Computed values

We ran r2SCAN on CeYAsO2 (I4mm, no. 107) and found that its CBM effective mass is 12.00 mₑ.
We ran r2SCAN on EuCu6P2 (P4/mmm, no. 123) and found that its Fermi-level density of states is 0.36 per eV per atom.
When Co2Pd2AsP (P4mm, no. 99) is calculated with r2SCAN, the interband contribution to ε_2 at 0.5 eV is 42, the interband contribution to ε_2 at 0.75 eV is 41, the interband contribution to ε_2 at 1 eV is 32, the interband contribution to ε_2 at 1.25 eV is 28, the interband contribution to ε_2 at 1.5 eV is 25 and the interband contribution to ε_2 at 2 eV is 17.
When Ba5Co5O13Cl (C2/m) is calculated with r2SCAN+U shifted to the HSE06 gap, the computed absorption onset relative to the band gap is 0.63 eV, the lowest photon energy with direct absorption coefficient α_dir ≥ 10 μm⁻¹ is 2.77 eV, the direct optical absorption coefficient α at λ = 589 nm is 2.0 per μm and the limiting efficiency of a 0.5-micrometre-thick solar cell based on the direct absorption spectrum is 12.9 %.
When Nd3InC (Pm-3m, no. 221) is calculated with r2SCAN, the volume-normalised absorption cross-section of a small spherical particle in water over 400–700 nm is 15 μm²/μm³ and the volume-normalised absorption cross-section of a small spherical particle in water over 700–1350 nm is 5.2 μm²/μm³.
When CsLiPu2Se4 (Cmcm, no. 63) is calculated with r2SCAN+rVV10, the net magnetization is 0.00 μB per atom.
We ran r2SCAN on Cu2MnGaSe4 (I-42m, no. 121) and found that its single-crystal elastic constant C11 is 80.9 GPa, its single-crystal elastic constant C12 is 60.7 GPa, its single-crystal elastic constant C13 is 55.7 GPa, its single-crystal elastic constant C33 is 80.4 GPa, its single-crystal elastic constant C44 is 26.5 GPa and its single-crystal elastic constant C66 is 27.2 GPa.
When Pb2ZrTiO6 (Pm, no. 6) is calculated with r2SCAN, the CBM effective mass is 1.10 mₑ.
We ran r2SCAN on Ca6Mg3Zn (P21/m, no. 11) and found that its Zn-site V_zz is -1.24 ×10²¹ V/m², its zinc electric field gradient (EFG) asymmetry parameter is 0.45, its magnitude of e²qQ/h at the Zn site is 3.67 MHz and its highest nuclear quadrupole resonance frequency of zinc is 1.06 MHz.
We ran r2SCAN+rVV10 on Ca2LaInTe4 (P2/m) and found that its B/G is 1.87, its longitudinal elastic wave velocity (v_l) is 3.59 km s⁻¹, its shear sound velocity is 2.01 km s⁻¹, its average speed of sound is 2.24 km s⁻¹, its Debye temperature is 206 K and its glass limit of κ_lat is 0.40 W/(m K).
When CsKCaCl4 (I4mm, no. 107) is calculated with r2SCAN+rVV10 shifted to the HSE06 gap, the n(E ⊥ c) at 589 nm is 1.61 and the refractive index n_c at 589 nm is 1.62.
We ran r2SCAN+U on bilayer manganite Sr2LaMn2O7 and found that its shear modulus is 87.5 GPa, its Young's modulus is 221 GPa, its Poisson's ratio ν is 0.26, its density ρ is 5.92 g/cm³, its modulus of hydrostatic compression is 153 GPa and its universal anisotropy index A^U is 0.01.
When C16H12O2S (P-1, no. 2) is calculated with r2SCAN+rVV10 shifted to the HSE06 gap, the refractive index at 589 nm for light polarized almost perpendicular to the bc plane is 1.75, the principal refractive index at 589 nm (axis inclined 35° to c) is 1.94 and the refractive index for 589 nm light polarised at an angle of 32° to the b-axis is 2.15.
We ran r2SCAN on Ti6Sn2As (P-62m, no. 189) and found that its N(E_F) including spin-orbit coupling is 0.55 per eV per atom.
We ran r2SCAN+rVV10 on Cs2SrUSe4 (P2/m) and found that its minimum U–Se interatomic distance is 2.81 Å, its minimum Sr–Se interatomic distance is 3.09 Å and its minimum Cs–Se interatomic distance is 3.52 Å.
When Mg2ZnWN4 (I-42m, no. 121) is calculated with r2SCAN, the single-crystal elastic constant C11 is 196 GPa, the single-crystal elastic constant C12 is 112 GPa, the single-crystal elastic constant C13 is 113 GPa, the single-crystal elastic constant C33 is 207 GPa, the single-crystal elastic constant C44 is 86.0 GPa and the single-crystal elastic constant C66 is 91.0 GPa.